Simulation summary

DD-PBE0 run on O_i in a-InGaZnO₄ (quench rate 270 K/ps), at a site where it rests at charge 0 as a peroxide ion, with O bonded to Zn at 2.01 Å, Zn at 2.05 Å, In at 2.34 Å, and O bonded to Zn at 2.06 Å, Ga at 2.14 Å (remark: a learned potential made the glass; not checked against measurements, and a related check on crystals missed; a single hole may be bound too weakly; one site in one model; a lower form of another sort isn't counted) finished: (1-/2-) defect level below the bottom of the conduction band = 1.90 eV, (1-/2-) defect level above the top of the valence band = 1.47 eV
DD-PBE0 run on substitutional F at the O site in a-InGaZnO with In:Ga:Zn = 1:3:6, at an O site originally bonded to Ga at 1.93 Å, Zn at 1.96 Å, Zn at 1.99 Å, Zn at 2.05 Å (remark: a learned potential made the glass; not checked against measurements; one site in one model; one of its charges may have a lower form; includes a lasting rearrangement of the glass) finished: (1+/1-) defect level below the bottom of the conduction band = -0.65 eV
HSE run on interstitial O in amorphous In-Ga-Zn oxide (In:Ga:Zn = 2:1:2), at a site where it rests at charge 0 as a peroxide ion, with O bonded to Ga at 1.97 Å, In at 2.24 Å, and O bonded to Zn at 1.98 Å, Zn at 2.00 Å, Zn at 2.43 Å (remark: a learned potential made the glass; not checked against measurements, and a related check on crystals missed; a single hole may be bound too weakly; one site in one model; includes a lasting rearrangement of the glass) finished: (0/1-) defect level below the bottom of the conduction band = 0.39 eV, acceptor ionization energy (0/1-) = 1.84 eV
HSE run on tetragonal BaTiO3 [P4mm], interstitial Ru (remark: the perfect host is probably unstable at 0 K; a lower state may be missing; less sure for a partly filled d or f shell; the host's gap is unsure; this method missed its lab check) finished: donor ionization energy (1+/0) = 0.31 eV
r²SCAN run on H interstitial in amorphous In-Si-O (In:Si = 14:1), 152-atom sample no. 3 (remark: a learned potential made the glass; not checked against measurements; the RPA puts such levels lower in energy) finished: E_c − E(+1/-1) between the ground-state sites of the two charge states (q = -1: hydride only) = -1.24 eV
DD-PBE0 run on one F atom replacing one O atom in amorphous In-Zn oxide (In:Zn atomic ratio 2:1), at an O site originally bonded to Zn at 1.89 Å, Zn at 1.98 Å, In at 2.15 Å, In at 2.18 Å (remark: a learned potential made the glass; not checked against measurements; one site in one model; one of its charges may have a lower form; includes a lasting rearrangement of the glass) finished: (1+/1-) defect level below the bottom of the conduction band = -1.08 eV
r²SCAN run on H interstitial in amorphous In-Sn-O (In:Sn = 9:1), mean over sites (remark: a learned potential made the glass; not checked against measurements; the RPA puts such levels lower in energy) finished: energy below the CB edge at which the +1 and -1 charge states have equal formation energies (only the hydride counted for -1) = -1.60 eV
HSE run on O interstitial in amorphous In-Zn-O (In:Zn = 1:1), at a site where it rests at charge 0 as a peroxide ion, with O bonded to Zn at 1.96 Å, Zn at 2.09 Å, and O bonded to Zn at 2.06 Å, In at 2.13 Å (remark: a learned potential made the glass; not checked against measurements, and a related check on crystals missed; the RPA puts such levels lower in energy; one site in one model) finished: (0/2-) defect level below the bottom of the conduction band = 0.48 eV
DD-RSH-CAM run on rutile TiO2 [P42/mnm], interstitial Si (remark: a lower state may be missing; this method missed its lab check) finished: (4+/3+) defect level below the bottom of the conduction band = 0.29 eV
HSE06 (relaxed in HSE06) run on interstitial O₂ in an amorphous In–Ga–Zn oxide with atomic ratio In:Ga:Zn = 1:4:1, mean over sites beside voids (remark: a learned potential made the glass; not checked against measurements, and a related check on crystals missed) finished: (0/2-) defect level below the bottom of the conduction band = 0.80 eV, (0/1-) defect level below the bottom of the conduction band = 0.86 eV, (1-/2-) defect level below the bottom of the conduction band = 0.74 eV
HSE run on tetragonal PbTiO3 [P4mm], Co on Pb's site (remark: less sure for a partly filled d or f shell; the host's gap is unsure; this method missed its lab check) finished: (0/1-) defect level below the bottom of the conduction band = 0.19 eV
DD-RSH-CAM run on 2H-MoS2 [P63/mmc], Pb on Mo's site (remark: spin-orbit coupling matters here, and is left out) finished: (1-/2-) defect level below the bottom of the conduction band = 0.42 eV
DD-RSH-CAM run on alpha-germanium selenide [#62], Ta_Ge (remark: spin-orbit coupling matters here, and is left out; less sure for a partly filled d or f shell) finished: (0/1-) defect level below the bottom of the conduction band = 0.23 eV
r²SCAN run on H interstitial in amorphous In-Mg-O (In:Mg = 5:1), mean over samples (remark: a learned potential made the glass; not checked against measurements; the RPA puts such levels lower in energy) finished: E_c − E(+1/-1) between the ground-state sites of the two charge states (q = -1: hydride only) = -1.37 eV
r²SCAN run on one F atom replacing one O atom in amorphous Ga-Zn oxide (Ga:Zn atomic ratio 5:1), at an O site originally bonded to Ga at 1.90 Å, Ga at 1.92 Å, Zn at 2.01 Å, Zn at 2.12 Å (remark: a learned potential made the glass; not checked against measurements; one site in one model; one of its charges may have a lower form; includes a lasting rearrangement of the glass) finished: (1+/1-) defect level below the bottom of the conduction band = -0.60 eV
r²SCAN run on one F atom replacing one O atom in amorphous In-Zn oxide (In:Zn atomic ratio 1:2), at an O site originally bonded to Zn at 1.92 Å, Zn at 1.99 Å, Zn at 2.08 Å, In at 2.10 Å (remark: a learned potential made the glass; not checked against measurements; one site in one model; one of its charges may have a lower form; in a larger cell the conduction band may take its electrons) finished: (1+/1-) defect level below the bottom of the conduction band = -1.27 eV
HSE06 (relaxed in HSE06) run on interstitial H in amorphous In-Sn-Zn oxide (In:Sn:Zn = 3:1:2), 145-atom sample no. 2 (remark: a learned potential made the glass; not checked against measurements; the RPA puts such levels lower in energy) finished: E_c − E(+1/-1) between the ground-state sites of the two charge states (q = -1: hydride only) = -1.12 eV, depth of the thermodynamic transition level ε(+1/-1) below the CBM, using the most stable site for each charge = -0.69 eV
DD-PBE0 run on self-trapped holes (a peroxide at charge +2) in amorphous In-Zn oxide (In:Zn = 5:1), on atoms within a few Å of an O site at the top of the valence band, originally bonded to In at 2.16 Å, In at 2.16 Å, In at 2.25 Å, In at 2.49 Å (remark: a learned potential made the glass; not checked against measurements, and a related check on crystals missed; a single hole may be bound too weakly; one site in one model) finished: (2+/1+) defect level below the bottom of the conduction band = 1.12 eV, donor ionization energy (1+/0) = 1.63 eV, (2+/1+) defect level above the top of the valence band = 1.54 eV, (1+/0) defect level above the top of the valence band = 1.03 eV
HISS run on N on O's site in amorphous In-Ga-Zn oxide (In:Ga:Zn = 2:1:3), at an O site originally bonded to Ga at 1.86 Å, Zn at 1.95 Å, Ga at 1.95 Å (remark: a learned potential made the glass; not checked against measurements, and a related check on crystals missed; a single hole may be bound too weakly; one site in one model) finished: donor ionization energy (1+/0) = 0.33 eV, (1+/0) defect level above the top of the valence band = 2.79 eV
HSE run on a-In-Sn-Zn-O (In:Sn:Zn = 4:1:1) containing an H_i defect, mean over sites (remark: a learned potential made the glass; not checked against measurements; the RPA puts such levels lower in energy; some of its traps are shallow in r2SCAN, and may ionise in a larger cell) finished: (1+/1-) defect level below the bottom of the conduction band = -1.07 eV, +1/-1 defect level depth below the conduction band edge (positive = below E_C), after any hop to a lower-energy site in each charge state = -1.09 eV
r²SCAN run on interstitial H in amorphous In-Si oxide (In:Si = 5:1), mean over sites (remark: a learned potential made the glass; not checked against measurements; the RPA puts such levels lower in energy) finished: energy below the CB edge at which the +1 and -1 charge states have equal formation energies (only the hydride counted for -1) = -1.20 eV
HSE06 (relaxed in HSE06) run on a-In-Sn-Zn-O (In:Sn:Zn = 1:1:1) containing an H_i defect, 150-atom sample no. 5 (remark: a learned potential made the glass; not checked against measurements; the RPA puts such levels lower in energy) finished: E_c − E(+1/-1) between the ground-state sites of the two charge states (q = -1: hydride only) = -0.98 eV, depth of the thermodynamic transition level ε(+1/-1) below the CBM, using the most stable site for each charge = -0.62 eV
HSE run on H interstitial in amorphous In-Nb-O (In:Nb = 5:1), mean over sites (remark: a learned potential made the glass; not checked against measurements; the RPA puts such levels lower in energy; single trapped electrons weren't searched, and may be lower in hybrids; some of its traps are shallow in r2SCAN, and may ionise in a larger cell) finished: (1+/1-) defect level below the bottom of the conduction band = -0.49 eV, +1/-1 defect level depth below the conduction band edge (positive = below E_C), after any hop to a lower-energy site in each charge state = -0.45 eV
HSE run on B-niobium pentoxide, Liᵢ (remark: a lower state may be missing; a less sure level; may be too deep; the host's gap is unsure; this method missed its lab check) finished: donor ionization energy (1+/0) = 0.06 eV